First-principles data

Calculations on Fe2Co3Si (Cmmm) with DFT (r2SCAN) yield an elongation of the Wulff shape of 1.02, an equilibrium crystal shape (ECS) flatness of 1.04, a weighted surface energy of the Wulff shape of 2.398 J/m2, a 5 nm particle formation energy of -0.091 eV atom⁻¹ and a sphericity (Wulff construction) of 0.93.